DFT results

tetragonal Hf2Ir2Au (P4/mbm); r²SCAN; interband ε2 (0.5 eV) 71; interband ε2 (0.75 eV) 54; interband ε2 (1 eV) 36; interband ε2 (1.25 eV) 30; interband ε2 (1.5 eV) 24; interband ε2 (2 eV) 18